* Mg5Ga6O14 [Pmma, orthorhombic]: HSE06 computed least direct gap 3.90 eV, computed band gap with spin-orbit coupling 3.89 eV